DFT results

With rev-vdW-DF2//r2SCAN+rVV10, we obtain for the etch step *WOCl3 + *Cl → WOCl4(g) (the W is an adatom, and takes Cl from the terrace) on W(110) with 0.9 Cl per nm² on its terrace (1.13 nm² cell) (remark: not checked against measurements) a reaction energy (to the separated products) of 5.70 eV, a reaction energy (to the adsorbed product in its lowest form found) of 1.38 eV and a desorption energy of the gaseous product (from its lowest adsorbed form found) of 4.31 eV.

Calculations on the reaction Ru(EtCp)(dmpd)* + O* → Ru(CH3C(CH)CHC(CH2)CH3)(EtCp)* + OH* on Ru(10-15) (dmpd: 2,4-dimethylpentadienyl) with rev-vdW-DF2 (remark: this method puts whole depositions too far uphill) yield a reaction energy (each species adsorbed separately) of -1.11 eV.

Calculations on the reaction [C4H9O3P]H* + Ru(EtCp)2 → [C4H9O3P]Ru(EtCp)* + EtCpH (Ru(EtCp)2 = bis(ethylcyclopentadienyl)ruthenium) at a full inhibitor layer of butylphosphonic acid (bound by BuPO3H2 + OH* → PC4H10O3* + H2O; 3.4 per nm²) on non-crystalline SiO2 with 4.1 surface OH groups per square nanometer (supercell area of 1.45 nm²) with ωB97M-V//r2SCAN+rVV10 (remark: not checked against measurements; one patch of a glass that a learned potential made; the slab has a lower form) yield a reaction energy (from the separated reactants to the adsorbed products) of 0.75 eV.

Calculations on the reaction SiH2CH3* + H* → SiH2* + CH4(g) (elimination from an adsorbed fragment; the group's CH3 leaves with the other site's H) at two neighbouring atoms of a step's edge (Si-SiH2CH3 and Si-H) on Si(001)-(2×1):H surface with SB steps of the nonrebonded type, bare only at the reaction site (surface supercell of 4.73 nm²) with RPBE//r2SCAN+rVV10 (remark: not checked against measurements) yield a reaction energy (to the separated products, at the best site found) of 0.47 eV.

Calculations on the reaction Rh(CH3)F5* + H* → RhF5* + CH4* on Rh(111) with r2SCAN+rVV10//rev-vdW-DF2 (remark: this method puts whole depositions too far uphill; the energy of spin polarization is rev-vdW-DF2's; the slab's lower magnetic state isn't used) yield a reaction energy (each species adsorbed separately) of -0.78 eV.

Calculations on the reaction Si-N + NH3 → Si-NH2 + H-N of one molecule with one Si-N bond in hydrogenated amorphous silicon carbonitride (a-SiCN:H, 21 at.% H, Si46N32C26H28 cell) (one site selected as typical, initial bond length 1.86 Å, attacked Si linked to 2 N and 2 C, leaving-group N to 3 Si at 117° and 128° to the bond being broken) with r2SCAN+rVV10 (remark: this method missed its lab check on reaction energies; the glass is a bond-switching model; other bonds change too; this glass's gap and easiest reactions may be those of defects; counted from a lower form of the glass) yield a reaction energy (from the free gas and the empty glass, negative if favourable) of 1.12 eV.

With rev-vdW-DF2 on r2SCAN+rVV10 geometries, we obtain for the reaction B-N + H2O → B-OH + H-N of one molecule with one B-N bond in SiBCN glass (H atomic fraction 8%, model stoichiometry Si28B24N54C8H10) (single site chosen for low TS energy: bond length 1.46 Å, attacked B bound to 2 N and 1 C, leaving N bound to 1 B and 2 Si at 109° and 114° to the reacting bond) (remark: the same calculation in r2SCAN+rVV10 missed its lab check on reaction energies; the glass is a bond-switching model; this glass's gap and easiest reactions may be those of defects; the attacked bond doesn't fully break) a reaction energy (from the free gas and the empty glass, negative if favourable) of -0.92 eV.

Calculations on the reaction HfCp(OMe)3 → C8H13HfO3* + H* (by C-H scission; HfCp(OMe)3 = (cyclopentadienyl)trimethoxohafnium) on bare Mo(110) slab (supercell area of 1.12 nm²) with RPBE//r2SCAN+rVV10 (remark: not checked against measurements) yield a reaction energy (from the separated reactants to the adsorbed products) of -0.15 eV.

With rev-vdW-DF2//r2SCAN+rVV10, we obtain for the reaction RuO4 → RuO3* + O* at a full inhibitor layer of 1,3-dimethylimidazol-2-ylidene (bound by IMe → C5H7N2* + ½ H2; 3.4 per nm²) on bare (100) face of TiN (supercell area of 1.78 nm²) (remark: not checked against measurements; its electronic state is in doubt; other bonds change too) a reaction energy (from the separated reactants to the adsorbed products) of -5.07 eV.

Calculations on splitting of chemisorbed TaBr2 into adsorbed TaBr and a bromine adatom on Si-terminated TaSi2(10-12) with optB88-vdW//rev-vdW-DF2 (remark: this method puts whole depositions too far uphill) yield a reaction energy (each species adsorbed separately) of -0.07 eV.

Calculations on Mo(C6H6)(NH3)* dissociation to Mo(C6H6)* + NH3* on β-Mo2N(001) (Mo/N termination) with optB88-vdW//rev-vdW-DF2 (remark: this method puts whole depositions too far uphill; close to its periodic image, so may depend on the cell's size; the program warned about an electronic state) yield a reaction energy (each species adsorbed separately) of -0.12 eV.

Calculations on the reaction Al(N(CH3)2)* + H* → Al* + HN(CH3)2* on Al/Sc-terminated Al3Sc(111) with RPBE//rev-vdW-DF2 (remark: this method puts whole depositions too far uphill) yield a reaction energy (each species adsorbed separately) of 0.30 eV.

With r2SCAN+rVV10//rev-vdW-DF2, we obtain for the reaction cyclo[CH(SiH3)CHCHCHCH]* → (Cp)* + SiH3* on Si-terminated MnP-type RhSi(011) (axes b < a < c) (remark: not checked against measurements; a pose with a barely broken bond is lower) a reaction energy (each species adsorbed separately) of -0.28 eV.

Calculations on the reaction O-H* + Hf(NMe2)4 → O-Hf(NMe2)3* + HNMe2 (Hf(NMe2)4 = tetrakis(dimethylamido)hafnium) at a full inhibitor layer of acetylacetone (enol) (bound by Hacac + OH* → C5H7O2* + H2O; 3.0 per nm²) on hydroxylated m-ZrO2(-111) with 4.5 bridging OH/nm² (supercell area of 1.33 nm²) with rev-vdW-DF2//r2SCAN+rVV10 (remark: not checked against measurements) yield a reaction energy (from the separated reactants to the adsorbed products) of 2.39 eV.

With optB88-vdW//rev-vdW-DF2, we obtain for the reaction cyclo[C(CH2CH3)(SiH)CHCHCHCH]* → (EtCp)* + SiH* on Ni-terminated δ-Ni2Si(100) (axes b < a < c) (remark: not checked against measurements) a reaction energy (each species adsorbed separately) of -0.17 eV.

With RPBE//rev-vdW-DF2, we obtain for the H-transfer step from adsorbed CH3CH(CH3)NC(CH3)NC(CH2)CH2 to the Cu(111) surface, CH3CH(CH3)NC(CH3)NC(CH2)CH2* → CH3C(CH3)NC(CH3)NC(CH2)CH2* + H* (remark: not checked against measurements) a reaction energy (each species adsorbed separately) of 0.40 eV.

Calculations on the reaction Al(acac)(CH3)* → Al(acac)* + CH3* on Ni(111) (acac: acetylacetonate) with optB88-vdW//rev-vdW-DF2 (remark: this method puts whole depositions too far uphill) yield a reaction energy (each species adsorbed separately) of 0.08 eV.

Calculations on the reaction Si-H + H2O → Si-OH + H2 of one molecule with one Si-H bond in amorphous hydrogenated silicon with 10 at.% hydrogen content (simulated as H12Si108) (search over bonds of this kind, lowest result) with rev-vdW-DF2 on r2SCAN+rVV10 geometries (remark: the same calculation in r2SCAN+rVV10 missed its lab check on reaction energies; a learned potential made the glass; some cells of the glass have a lower form) yield a reaction energy (from the free gas and the empty glass, with the by-product removed to the gas, negative if favourable) of -0.74 eV.

Calculations on the reaction C2H5* + O* → C2H4* + OH* on Co(0001) with RPBE//rev-vdW-DF2 (remark: not checked against measurements) yield a reaction energy (each species adsorbed separately) of 0.00 eV.

With r2SCAN+rVV10//rev-vdW-DF2, we obtain for *SiH3Cl → *SiH3 + *Cl on t-WSi2(112) (tetragonal phase, Si-terminated) (remark: not checked against measurements) a reaction energy (each species adsorbed separately) of -1.43 eV.

With RPBE//rev-vdW-DF2, we obtain for the surface reaction SiFN(CH3)2* → SiN(CH3)2* + F* on the Si-terminated PtSi(011) surface (axes b < a < c) (remark: not checked against measurements) a reaction energy (each species adsorbed separately) of -0.29 eV.

Calculations on the reaction HCN* → CN* + H* on Sc/Si-terminated ScSi(010) (axes c < a < b) with RPBE//rev-vdW-DF2 (remark: not checked against measurements; the program warned about an electronic state) yield a reaction energy (each species adsorbed separately) of -0.65 eV.

Calculations on the reaction Si-CH3 + H2S → Si-SH + CH4 of one molecule with one Si-CH3 bond in OSG (SiCOH) with two methyl groups per three Si atoms (modeled as Si27C18O45H54) (one bond chosen as representative, 1.84 Å long, coordination 3 O + 1 C at the attacked Si and 3 H + 1 Si at the leaving C, angles to the bond at that C 111°, 111°, 111°) with rev-vdW-DF2 on r2SCAN+rVV10 geometries (remark: the same calculation in r2SCAN+rVV10 missed its lab check on reaction energies; the glass is a bond-switching model) yield a reaction energy (from the free gas and the empty glass, with the by-product removed to the gas, negative if favourable) of -0.60 eV.

Calculations on the elementary step *Si(CH3)3(OC(CH3)(CHC(CH3)(O))) → *Si(CH3)2(OC(CH3)(CHC(CH3)(O))) + *CH3 over Ir(111) with optB88-vdW//rev-vdW-DF2 (remark: not checked against measurements) yield a reaction energy (each species adsorbed separately) of -0.72 eV.

With r2SCAN+rVV10//rev-vdW-DF2, we obtain for CHC* dissociation into CH* and C* on the Ru/Si-terminated (110) surface of CsCl-type RuSi (remark: not checked against measurements) a reaction energy (each species adsorbed separately) of 0.46 eV.

With optB88-vdW//rev-vdW-DF2, we obtain for bond scission in SiClF3* yielding SiClF2* + F* on hexagonal MoSi2(10-11) terminated by Si atoms (remark: not checked against measurements) a reaction energy (each species adsorbed separately) of -0.26 eV.

Calculations on the etch step *TiF2 + *O + HF(g) + H2O(g) → *TiF2-F + *O-H + H2O(g) (HF splitting its H-F bond over TiF2 and O, with H2O as the proton's relay) on fluorinated anatase TiO2(101), with 5.2 terminal F and 5.2 bridging F per nm² (cell area 1.16 nm²) with HSE06-D3(BJ)//r2SCAN+rVV10 (remark: not checked against measurements; the product is barely a minimum) yield a reaction energy (from the separated reactants to the adsorbed products, before desorption) of 0.06 eV and a desorption energy of the gaseous product of 0.69 eV.

With optB88-vdW//rev-vdW-DF2, we obtain for the elementary step *SiClN(C(CH3)(NCH3))(CH3) → *SiN(C(CH3)(NCH3))(CH3) + *Cl over NiSi2(111) (Si-terminated) (remark: not checked against measurements) a reaction energy (each species adsorbed separately) of -0.06 eV.

Calculations on the etch step (*Ge)2(*GeCl)GeCl → the surface without it + GeCl2(g) (GeCl2 leaving, with its neighbour's Cl) on dimer-reconstructed Ge(100)-(2×1) surface with each dimer atom capped by one Cl (cell area 1.28 nm²) with HSE06-D3(BJ)//r2SCAN+rVV10 (remark: r2SCAN+rVV10 missed its lab check on desorption; for the first to leave a perfect terrace) yield a reaction energy (to the separated products) of 3.90 eV.

With r2SCAN+rVV10, we obtain for the reaction [C4H9O3P]H* + Hf(NMe2)4 → [C4H9O3P]Hf(NMe2)3* + HNMe2 (Hf(NMe2)4 = tetrakis(dimethylamido)hafnium) at a full inhibitor layer of butylphosphonic acid (bound by BuPO3H2 + OH* → PC4H10O3* + H2O; 5.6 per nm²), less one molecule per cell, on Cu2O(100) with 5.6×10¹⁴ cm⁻² bridging OH (copper native oxide model) (supercell area of 1.43 nm²) (remark: not checked against measurements; a surface atom is drawn up, over an unknown barrier; its electronic state is in doubt; other bonds change too; the reference layer relaxed to a lower form) a reaction energy (from the separated reactants to the adsorbed products) of -0.41 eV and a reaction energy (from the separated reactants to the separated products) of 0.11 eV.

Calculations on Al(C2H5)3F dissociation into Al(C2H5)2F and C2H5 on the Al-terminated (110) surface of γ-TiAl with RPBE//rev-vdW-DF2 (remark: this method puts whole depositions too far uphill) yield a reaction energy (each species adsorbed separately) of -0.17 eV.

Calculations on the reaction B2H6 → B2H5* + H* on clean Si0.5Ge0.5(100)-p(2×2) with buckled dimers (supercell area of 1.22 nm²) with r2SCAN+rVV10 (remark: not checked against measurements; one random arrangement of the alloy; other bonds change too) yield a reaction energy (from the separated reactants to the adsorbed products) of -1.40 eV.